DFT results

tetragonal Pa3LuN4 (P4/nmm, No. 129); r2SCAN; calculated density 13.04 g/cm³; E_hull (compound itself excluded from the hull) 16 meV per atom; crystal binding energy relative to isolated atoms 7.17 eV atom⁻¹; electronic density of states at the Fermi level N(EF) 0.48 per eV per atom
tetragonal RhMg4LiF12 (I4_1md, No. 109); r2SCAN; calculated density 3.65 g/cm³; E_hull (compound itself excluded from the hull) 36 meV per atom; crystal binding energy relative to isolated atoms 4.64 eV atom⁻¹